Calculated properties

At the PBEsol level, Au16PtPd3U4 in No. 215 shows a density of states within about 0.4 eV of the Fermi level of 1.482 states/eV per atom, a spin polarisation near the Fermi level of 64.60 % and a largest spin moment on one atom of 2.146 μB.

According to HLE17, a neutral Ti vacancy (3-fold site) in Ti3PtC2 in P63/mmc (48-atom cell) has a density of states within about 0.4 eV of the Fermi level of 0.588 states/eV per atom.

At the optPBE-vdW level, LiMgRh8Zn2Ga4 in I4/mmm shows a density of states within about 0.4 eV of the Fermi level of 0.405 states/eV per atom.

According to OFR2, a neutral Mg-on-Cu antisite in CuPdMg3 in No. 63 (calculated in a cell of 30 atoms) has a density of states within about 0.4 eV of the Fermi level of 0.325 states/eV per atom.

At the r2SCAN+SOC level, Zn2Ag3La in No. 191 shows a density of states within about 0.4 eV of the Fermi level of 0.535 states/eV per atom.

At the HSE12s level, a neutral Ge-on-W antisite in W3Ge in Pm-3n (32-atom cell) shows a density of states within about 0.4 eV of the Fermi level of 0.401 states/eV per atom.

According to HSE06, Co replacing Mo in β-Mn-type Al2Mo3C (1 in every 12 substituted) has a density of states within about 0.4 eV of the Fermi level of 0.404 states/eV per atom.

At the SOGGA level, Al4AgPt3Sr2 in No. 115 shows a density of states within about 0.4 eV of the Fermi level of 0.546 states/eV per atom.

At the r²SCAN level, a neutral vacant Rh site in RhRu5 in No. 155 (calculated in a cell of 24 atoms) shows a density of states within about 0.4 eV of the Fermi level of 0.924 states/eV per atom.

According to r2SCAN+SOC, Hf replacing Ti (12-fold site) in AlGa2Ti4Ge5 in No. 5 (1 in every 16 substituted) has a density of states within about 0.4 eV of the Fermi level of 0.417 states/eV per atom.

At the LDA level, Al3Cu2Sr in No. 191 (remark: doubtful) shows a density of states within about 0.4 eV of the Fermi level of 0.336 states/eV per atom.

According to optB88-vdW, InBSb2 in No. 156 has a density of states within about 0.4 eV of the Fermi level of 0.261 states/eV per atom.